Computed values

compound & symmetry & system & theory & remark & result \\
\hline
SnSi9 & Cm & neutral Si vacancy (site 5 of 9), 30-atom cell & LDA & - & calculated energy gap between occupied and unoccupied states 0.000 eV \\
Sn$_{2}$GeS$_{2}$Se$_{4}$ & - & arsenic dopant on a selenium site (site 1 of 4) in a sheet, 12.5% As & HSE06 & - & calculated energy gap between occupied and unoccupied states 0.000 eV \\
InAl$_{5}$N$_{6}$ & P3m1, #156 & oxygen dopant on a nitrogen site (site 2 of 6), 16.7% O & PBEsol+D3 & - & calculated energy gap between occupied and unoccupied states 0.000 eV \\
MgZn$_{2}$O$_{3}$ & Cmc2$_{1}$, #36 & nickel dopant on a zinc site (site 2 of 2), 1 in 8 & HSE06 & - & calculated energy gap between occupied and unoccupied states 2.576 eV; total spin magnetic moment of the cell 2 Bohr magnetons; maximum site-projected spin moment 1.682 Bohr magnetons \\
ordered LiSbSe$_{1.5}$S$_{0.5}$ & P1, #1 & - & r2SCAN & - & calculated energy gap between occupied and unoccupied states 0.000 eV \\
ordered InP$_{0.75}$Sb$_{0.25}$ & P$\bar{4}$3m, #215 & neutral indium vacancy, 32-atom cell & LDA & - & calculated energy gap between occupied and unoccupied states 0.000 eV \\
PbCdSeTe & R3m, #160 & phosphorus dopant on a selenium site, 1 in 7 & LDA & - & calculated energy gap between occupied and unoccupied states 0.000 eV \\
ordered Ba$_{0.5}$Sr$_{0.5}$TiO$_{3}$ & R3m, #160 & arsenic dopant on an oxygen site (6-fold site), 1 in 18 & revPBE & - & calculated energy gap between occupied and unoccupied states 0.000 eV \\
ordered MoSe$_{1.5}$Te$_{0.5}$ & P3m1, #156 & bismuth dopant on a molybdenum site (next to 6 Se), 1 in 8 & HSE06 & doubtful: the step to a band edge, which was taken from another method's bands, may not hold here & calculated energy gap between occupied and unoccupied states 0.000 eV \\
cesium monoxide & Pnnm, #58 & chlorine dopant on an oxygen site, 1 in 8 & LDA & - & calculated energy gap between occupied and unoccupied states 0.000 eV \\
Ge4Si & C2/m & As substituting for Ge (site 4 of 4), 1 in 24 & rSCAN & - & calculated energy gap between occupied and unoccupied states 0.000 eV \\
hexagonal-diamond germanium & P6$_{3}$/mmc, #194 & under +1.5% of biaxial strain in the (0001) plane & PW91 & - & calculated energy gap between occupied and unoccupied states 0.000 eV \\
Ge$_{2}$BiSbS$_{5}$ & R3m, #160 & - & vdW-DF & - & calculated energy gap between occupied and unoccupied states 0.070 eV \\
t-tellurium & - & neutral vacancy, under +1% of biaxial strain in the (0001) plane, 27-atom cell & r2SCAN+rVV10 & - & calculated energy gap between occupied and unoccupied states 0.000 eV \\
HfTiS2Se2 & - & sheet & PBEsol & - & calculated energy gap between occupied and unoccupied states 0.000 eV \\
SnSi$_{2}$O$_{6}$ & C2, #5 & nitrogen dopant on an oxygen site (site 2 of 3), 1 in 24 & r2SCANh & - & calculated energy gap between occupied and unoccupied states 2.307 eV; total spin magnetic moment of the cell 1 Bohr magnetons; maximum site-projected spin moment 0.592 Bohr magnetons \\
SnGeSi6 & P-42m & Bi substituting for Sn, 1 in 4 & PBEsol & - & calculated energy gap between occupied and unoccupied states 0.000 eV \\
Cd4S2SeTe & R3m & - & PBE & - & calculated energy gap between occupied and unoccupied states 0.065 eV \\
SnSi$_{5}$Ge$_{6}$ & Pm, #6 & neutral silicon vacancy (site 2 of 5), 24-atom cell & AM05 & - & calculated energy gap between occupied and unoccupied states 0.000 eV \\
Cd$_{3}$Hg$_{3}$Se$_{2}$Te$_{4}$ & P3m1, #156 & indium dopant on a cadmium site (next to 3 Se and 1 Te), 1 in 9 & PBEsol & doubtful: the moment doesn't fit the electron count, so bands are partly filled on this k-mesh & calculated energy gap between occupied and unoccupied states 0.000 eV \\
TiSnS$_{3}$Se & P3m1, #156 & neutral sulfur antisite on the tin site, 24-atom cell & PBE+D3(BJ) & - & calculated energy gap between occupied and unoccupied states 0.198 eV \\
InSb$_{3}$Se$_{2}$Te$_{4}$ & P1, #1 & sulfur dopant on a selenium site (next to 1 In and 2 Sb), 1 in 6 & LDA & doubtful & calculated energy gap between occupied and unoccupied states 0.065 eV \\
ordered Hg$_{0.5}$Zn$_{0.5}$S$_{0.875}$Se$_{0.125}$ & P3m1, #156 & bismuth dopant on a sulfur site (site 4 of 7), 14.3% Bi & SCAN & - & calculated energy gap between occupied and unoccupied states 0.000 eV \\
LiC & Immm, #71 & boron dopant on a carbon site, 1 in 16 & HSE06@PBE & - & calculated energy gap between occupied and unoccupied states 2.026 eV; total spin magnetic moment of the cell 1 Bohr magnetons; maximum site-projected spin moment 0.136 Bohr magnetons \\
In4GaAs4Sb & Cm & neutral As vacancy (site 3 of 4), 30-atom cell & PBE & - & calculated energy gap between occupied and unoccupied states 0.000 eV \\
marcasite-type RuSb2 & Pnnm & Pt substituting for Ru, 1 in 8 & PBE & - & calculated energy gap between occupied and unoccupied states 0.000 eV \\
Ge$_{5}$Si$_{7}$ & P3m1, #156 & neutral germanium vacancy (site 1 of 5), 36-atom cell & WC & doubtful: the moment doesn't fit the electron count, so bands are partly filled on this k-mesh & calculated energy gap between occupied and unoccupied states 0.000 eV \\
CdHgSSe & R3m & - & rev-vdW-DF2 & - & calculated energy gap between occupied and unoccupied states 0.000 eV \\
Sc$_{5}$InN$_{6}$ & P$\bar{3}$m1, #164 & silicon dopant on a nitrogen site (site 3 of 3), 1 in 18 & PBE & - & calculated energy gap between occupied and unoccupied states 0.000 eV \\
SiGeC2 & P-4m2 & neutral Ge-on-C antisite (next to 2 Ge and 2 Si), 32-atom cell & PBEsol+D3(BJ) & - & calculated energy gap between occupied and unoccupied states 0.024 eV \\
Na$_{2}$PdC$_{2}$ & P$\bar{3}$m1, #164 & boron dopant on a carbon site, 1 in 12 & PBE0 & - & calculated energy gap between occupied and unoccupied states 0.000 eV \\
ordered W$_{0.75}$Mo$_{0.25}$S$_{1.25}$Se$_{0.75}$ & P3m1, #156 & chlorine dopant on a selenium site (site 1 of 3), 1 in 9 & PBE+D3(BJ) & - & calculated energy gap between occupied and unoccupied states 0.000 eV \\